Calculated properties

Formula & Symmetry & Case & Functional & Remark & Density of states within about 0.4 eV of the Fermi level [states/eV per atom] \\
\hline
LaRuGe & P4/nmm & - & DFT-LDA & - & 0.711 \\
CoRhIn4 & Pmmm & 1 + 1 superlattice & vdW-DF3-opt2 & - & 0.602 \\
TaTi & Pmmm & 1 + 1 superlattice & r2SCAN-L & - & 1.273 \\
AgHf₂N & No. 194 & - & HSE06 hybrid DFT & - & 0.328 \\
SnPt₂SrSi & No. 129 & - & WC & doubtful: the cells may differ in a second way, such as a distortion that only some of them made, so their differences needn't come from the stated change & 0.441 \\
Al₂Au₂Ni₂ZrHf & No. 156 & 3/3 SL & DFT (PBEsol) & - & 0.470 \\
Ir₂Nb₂SiGe & No. 187 & - & DFT-LDA & - & 0.355 \\
IrIn2Sn2 & Aea2 & 1 + 1 superlattice & HSE06 hybrid DFT & - & 0.362 \\